Calculated properties

| crystal | symmetry | functional | result |
|---|---|---|---|
| La2IrAu | P21/m | DFT-r2SCAN | stiffness coefficient c11 86.5 GPa; stiffness coefficient c12 63.3 GPa; stiffness coefficient c13 51.9 GPa; stiffness coefficient c22 117 GPa; stiffness coefficient c23 76.6 GPa; stiffness coefficient c33 101 GPa |
| Mg2Sr3 | No. 127 | DFT-r2SCAN | average partial charge on strontium by Bader partitioning 1.02 e; average partial charge on magnesium by Bader partitioning -1.54 e |
| AtBi2O4Y | No. 123 | DFT-r2SCAN | r2SCAN gap without SOC 0.91 eV |
| Cu5In2Ni | No. 123 | DFT-r2SCAN | Ni 3d electron count per atom (filled states) 9.0; occupied Ni 3d band centre relative to EF -1.44 eV; Cu 3d electron count per atom (filled states) 9.8; occupied Cu 3d band centre relative to EF -3.24 eV; In 5s electron count per atom (filled states) 1.3; occupied In 5s band centre relative to EF -6.70 eV |